First-principles data

DFT-r2SCAN predicts that Co<sub>3</sub>Sr/HfSiO<sub>4</sub> (remark: a learned potential made the glass) has a separated-electrode WF of 2.53 eV and an unrelaxed work of adhesion of 1.72 J/m².
DFT-r2SCAN gives Co3Ru on amorphous ZrO2 (remark: a learned potential made the glass) a separated-electrode WF of 4.40 eV and an unrelaxed work of adhesion of 2.00 J/m².
DFT-r2SCAN predicts that Pt<sub>3</sub>Os/HfSiO<sub>4</sub> (remark: a learned potential made the glass) has a separated-electrode WF of 5.19 eV and an unrelaxed work of adhesion of 0.807 J/m².
DFT-r2SCAN predicts that NbY/HfO<sub>2</sub> (remark: a learned potential made the glass) has a separated-electrode WF of 3.02 eV and an unrelaxed work of adhesion of 3.55 J/m².
DFT-r2SCAN predicts that HfZr/ZrO<sub>2</sub> (remark: a learned potential made the glass) has a separated-electrode WF of 3.49 eV and an unrelaxed work of adhesion of 4.25 J/m².
DFT-r2SCAN predicts that Mo3Al on amorphous ZrO2 (remark: a learned potential made the glass) has a separated-electrode WF of 4.09 eV and an unrelaxed work of adhesion of 2.46 J/m².
DFT-r2SCAN gives Cd<sub>3</sub>Ta/HfO<sub>2</sub> (remark: a learned potential made the glass) a separated-electrode WF of 3.80 eV and an unrelaxed work of adhesion of 0.950 J/m².
DFT-r2SCAN predicts that MoNb/Al<sub>2</sub>O<sub>3</sub> (remark: a learned potential made the glass) has a separated-electrode WF of 3.87 eV and an unrelaxed work of adhesion of 2.63 J/m².
DFT-r2SCAN gives VZr/ZrO<sub>2</sub> (remark: a learned potential made the glass) a separated-electrode WF of 3.61 eV and an unrelaxed work of adhesion of 4.21 J/m².
DFT-r2SCAN gives BiGa/Al<sub>2</sub>O<sub>3</sub> (remark: a learned potential made the glass) a separated-electrode WF of 4.14 eV and an unrelaxed work of adhesion of 0.453 J/m².
DFT-r2SCAN gives NbSn/ZrO<sub>2</sub> (remark: a learned potential made the glass) a separated-electrode WF of 4.28 eV and an unrelaxed work of adhesion of 0.696 J/m².
DFT-r2SCAN gives Tc<sub>3</sub>Zr/ZrO<sub>2</sub> (remark: a learned potential made the glass) a separated-electrode WF of 3.89 eV and an unrelaxed work of adhesion of 3.03 J/m².
DFT-r2SCAN predicts that Au3W on amorphous ZrO2 (remark: a learned potential made the glass) has a separated-electrode WF of 4.79 eV and an unrelaxed work of adhesion of 1.10 J/m².
DFT-r2SCAN predicts that Ta<sub>3</sub>W/HfO<sub>2</sub> (remark: a learned potential made the glass) has a separated-electrode WF of 3.98 eV and an unrelaxed work of adhesion of 3.35 J/m².
DFT-r2SCAN predicts that Mg<sub>3</sub>Cu/ZrO<sub>2</sub> (remark: a learned potential made the glass) has a separated-electrode WF of 3.53 eV.
DFT-r2SCAN gives Ca3Pt on amorphous ZrO2 (remark: a learned potential made the glass) a separated-electrode WF of 2.85 eV.
DFT-r2SCAN gives AuNi/HfO<sub>2</sub> (remark: a learned potential made the glass) a separated-electrode WF of 4.84 eV and an unrelaxed work of adhesion of 1.04 J/m².
DFT-r2SCAN gives AgCd/ZrO<sub>2</sub> (remark: a learned potential made the glass) a separated-electrode WF of 3.97 eV and an unrelaxed work of adhesion of 0.583 J/m².
DFT-r2SCAN predicts that Zn/HfO<sub>2</sub> (remark: a learned potential made the glass) has a separated-electrode WF of 4.16 eV and an unrelaxed work of adhesion of 0.869 J/m².
DFT-r2SCAN gives Al3Si on amorphous Al2O3 (remark: a learned potential made the glass) a separated-electrode WF of 4.22 eV and an unrelaxed work of adhesion of 1.80 J/m².
DFT-r2SCAN gives CaZr on amorphous HfSiO4 (remark: a learned potential made the glass) a separated-electrode WF of 2.71 eV and an unrelaxed work of adhesion of 2.77 J/m².
DFT-r2SCAN gives MgMo on amorphous Al2O3 (remark: a learned potential made the glass) a separated-electrode WF of 3.39 eV and an unrelaxed work of adhesion of 1.57 J/m².
DFT-r2SCAN gives Fe3V on amorphous HfO2 (remark: a learned potential made the glass) a separated-electrode WF of 4.01 eV and an unrelaxed work of adhesion of 2.52 J/m².
DFT-r2SCAN gives CaCd/Al<sub>2</sub>O<sub>3</sub> (remark: a learned potential made the glass) a separated-electrode WF of 2.75 eV and an unrelaxed work of adhesion of 2.35 J/m².
DFT-r2SCAN predicts that Ru3Rh on amorphous ZrO2 (remark: a learned potential made the glass) has a separated-electrode WF of 4.59 eV and an unrelaxed work of adhesion of 1.87 J/m².
DFT-r2SCAN predicts that IrZr on amorphous ZrO2 (remark: a learned potential made the glass) has a separated-electrode WF of 3.52 eV and an unrelaxed work of adhesion of 3.72 J/m².
DFT-r2SCAN predicts that Co<sub>3</sub>Pb/ZrO<sub>2</sub> (remark: a learned potential made the glass) has a separated-electrode WF of 4.10 eV and an unrelaxed work of adhesion of 0.206 J/m².
DFT-r2SCAN gives CoZr/ZrO<sub>2</sub> (remark: a learned potential made the glass) a separated-electrode WF of 3.49 eV and an unrelaxed work of adhesion of 3.65 J/m².
DFT-r2SCAN gives Sb3Hf on amorphous ZrO2 (remark: a learned potential made the glass) a separated-electrode WF of 4.05 eV and an unrelaxed work of adhesion of 1.36 J/m².
DFT-r2SCAN gives AlHf/ZrO<sub>2</sub> (remark: a learned potential made the glass) a separated-electrode WF of 3.71 eV and an unrelaxed work of adhesion of 3.22 J/m².
DFT-r2SCAN gives AlSi/Al<sub>2</sub>O<sub>3</sub> (remark: a learned potential made the glass) a separated-electrode WF of 4.23 eV and an unrelaxed work of adhesion of 2.04 J/m².
DFT-r2SCAN predicts that La<sub>3</sub>Al/HfO<sub>2</sub> (remark: a learned potential made the glass) has a separated-electrode WF of 2.69 eV.